DFT results

Within DFT-PBEsol, YAu4In5Sn2 (P-42m, No. 111) is found to have an elastic shear modulus of 19 GPa and an elastic modulus of 52 GPa. ordered ZrVGe0.75Si0.25 (Cmcm, No. 63) was studied in DFT-r2SCAN, where its formation enthalpy equals -0.77 eV/atom.